{"formula": "Hf₂Ti₂O", "sg": "P4/mmm, No. 123", "xc": "DFT-r2SCAN", "density of states N(E) averaged over approximately EF ± 0.2 eV [states/eV per atom]": 0.717}
{"formula": "ZrVAs", "sg": "I4/mmm, No. 139", "xc": "MGGAC", "density of states N(E) averaged over approximately EF ± 0.2 eV [states/eV per atom]": 0.562}
{"formula": "Ce₂Zn₂Al₄SiGe", "sg": "Amm2, No. 38", "xc": "DFT-HSE06", "density of states N(E) averaged over approximately EF ± 0.2 eV [states/eV per atom]": 0.446, "spin polarization ratio near the Fermi energy [%]": 5.59, "maximum atom-resolved spin moment [μ_B]": 0.978}
{"formula": "NbPt₃", "sg": "Pm3̄m, No. 221", "case": "+1% (001) biaxial strain", "xc": "DFT-HSE06", "density of states N(E) averaged over approximately EF ± 0.2 eV [states/eV per atom]": 1.074, "Fermi velocity averaged over the Fermi surface [10⁵ m/s]": 2.849, "ΔE vs. the undeformed cell [meV per atom]": 1.873, "direction-averaged in-plane stress σip (positive for tension) [GPa]": 2.499}